First-principles data

Compound, Symmetry, Functional, Remark, Formation energy per atom [eV/atom]
Sc2AuIn, P4/mmm, r²SCAN+SOC, -, -0.7
W3Ru4Ti, No. 139, HSE, -, -0.1
ZnSiPAs, No. 9, GGA-PBEsol, -, -0.2
C4O2Se4, No. 14, r²SCAN+D3(BJ), -, 0.0
Cr4TiC5, No. 166, HSE, -, 0.1
WIr2, No. 12, MACE-MPA-0 (machine-learned potential), -, -0.3
MgSc2SiO6, No. 148, SevenNet-0 (machine-learned potential), -, -3.1
MgZr4In5, No. 123, HSE, doubtful: it includes the strain energy of another functional's geometry, -0.3
MoNbSeTe3, No. 156, optB86b-vdW, doubtful: it includes the strain energy of another functional's geometry, -0.4
NiCu2, No. 63, MACE-MPA-0 (machine-learned potential), -, 0.0
TiTaRe4, F-43m, RPA@r²SCAN, -, -0.1
UCr2, Imma, r²SCAN, doubtful: the reference from which the result counts may be unsound, 0.4
CrCu5As, No. 123, WC, not the ground state; doubtful: it includes the strain energy of another functional's geometry, 0.2
PbMoSe3Te, Pm, SOGGA, doubtful: it includes the strain energy of another functional's geometry, -0.1
BaLa5S8, No. 82, PET-OMat-S (machine-learned potential), -, -2.2
Mg2Pt2ZnIn, No. 115, r²SCAN, -, -0.6
SrNbSe3, No. 221, MACE-MPA-0 (machine-learned potential), -, -1.1
ordered CdSe0.25Te0.75, No. 156, GGA-PBEsol, -, -0.4
WIr2Co, No. 139, r²SCAN, -, -0.2
YBa2Au3O6, No. 123, MACE-MPA-0 (machine-learned potential), -, -1.7
YRh2GaPb, No. 129, GGA-PBEsol, -, -0.5
SrCdSSe, No. 160, SCAN+rVV10, -, -1.5
Fe3InSn2, No. 191, GGA-PBEsol, not the ground state, 0.0
Sr2Cu2CoO2Se2, No. 139, GGA-PBEsol, -, -1.3
Ga5N2P3, R3m, r²SCAN, -, -0.3
Mn4CuAl5, No. 123, r²SCAN, -, -0.3
Sc4AsSb2Bi, No. 10, GGA-PBEsol, -, -1.0
Cd4S2SeTe, R3m, PET-OMat-S (machine-learned potential), -, -0.4
BaPbMo2O8, No. 82, revTPSS, doubtful: it includes the strain energy of another functional's geometry, -2.1
In3Ba2SrAsSb2, Amm2, DFT-LDA, doubtful: it includes the strain energy of another functional's geometry, -0.7
KCuSe, P4/nmm, WC, doubtful: it includes the strain energy of another functional's geometry, -0.7
C10H7Cl2NO3S, No. 2, DFT-LDA, doubtful: it includes the strain energy of another functional's geometry, -0.3